Computed values

formula, space group, system, observed, functional, remark, result
SrAuSe2, C2/m, -, -, DFT (LDA), "doubtful: the cells may differ in a second way, such as a distortion that only some of them made, so their differences needn't come from the stated change", density of states within about 0.2 eV of the Fermi level 0.759 states/eV per atom; mean Fermi velocity 3.025 10⁵ m/s
HfMoN2, "P4/mmm, tetragonal", -, -, optB88-vdW, -, density of states within about 0.2 eV of the Fermi level 0.671 states/eV per atom; mean Fermi velocity 4.704 10⁵ m/s
Zr3S4Te2, "P3m1, trigonal", under 3 GPa, -, HSE06+D3(BJ), -, density of states within about 0.2 eV of the Fermi level 0.140 states/eV per atom
L12 CoPt3, -, -, "ordered moment 1.64 μB (Cu3Au type, for Co, atomically ordered); CoPt3 (phase not stated): magnetic anisotropy constant 0.38 MJ/m³ (uniaxial perpendicular Ku, polycrystalline MBE film grown on silica at 300 C)", WC, -, density of states within about 0.2 eV of the Fermi level 1.377 states/eV per atom; mean Fermi velocity 3.336 10⁵ m/s; spin polarisation near the Fermi level -39.68 %; largest spin moment on one atom 1.873 μB; magnetocrystalline anisotropy (positive for an easy axis) 0.000 meV/atom; magnetocrystalline anisotropy per volume (positive for an easy axis) 0.000 MJ/m³
SnAsTe3, P21/m, -, -, DFT (r2SCAN), -, density of states within about 0.2 eV of the Fermi level 0.419 states/eV per atom
Mg6SnAl, "P4/mmm, tetragonal", -, -, MVS, -, density of states within about 0.2 eV of the Fermi level 0.344 states/eV per atom
AuAl, P21/m, -, -, optB88-vdW, -, density of states within about 0.2 eV of the Fermi level 0.231 states/eV per atom
RhPdBi, "P4/nmm, tetragonal", -, -, DFT (r2SCAN), -, density of states within about 0.2 eV of the Fermi level 0.327 states/eV per atom
V7Ni, "I4/mmm, tetragonal", -, -, DFT (LDA), -, density of states within about 0.2 eV of the Fermi level 0.981 states/eV per atom
Hf2TiSe4Te2, "C2/m, monoclinic", -, -, r²SCAN+rVV10, -, density of states within about 0.2 eV of the Fermi level 0.225 states/eV per atom
Lu2NiGa, "P4/mmm, tetragonal", -, -, SG4, -, density of states within about 0.2 eV of the Fermi level 0.531 states/eV per atom; mean Fermi velocity 4.443 10⁵ m/s
MoReS4, -, "freestanding sheet, strained +1.5% along both in-plane axes", -, DFT-PBEsol, -, "density of states within about 0.2 eV of the Fermi level 0.544 states/eV per atom; energy relative to the unstrained cell 3.999 meV/atom; mean in-plane stress, positive in tension 1.578 N/m"
ordered Ge2.5Si0.5C2, "Imm2, orthorhombic", under 6 GPa, -, DFT-PBEsol, -, density of states within about 0.2 eV of the Fermi level 0.267 states/eV per atom
WMn2Ge, "P4/mmm, tetragonal", "+2.25% biaxial strain in (001), no Poisson relaxation", -, DFT-PBEsol, -, "density of states within about 0.2 eV of the Fermi level 0.483 states/eV per atom; mean Fermi velocity 3.182 10⁵ m/s; energy relative to the unstrained cell 22.27 meV/atom; mean in-plane stress, positive in tension 12.27 GPa"
Ta4Co3, "P6/mmm, hexagonal", -, -, DFT (r2SCAN), -, density of states within about 0.2 eV of the Fermi level 0.916 states/eV per atom
Co3Sn2AgIn2, "R3m, rhombohedral", -, -, BEEF-vdW, -, density of states within about 0.2 eV of the Fermi level 0.542 states/eV per atom; spin polarisation near the Fermi level 9.49 %; largest spin moment on one atom 0.665 μB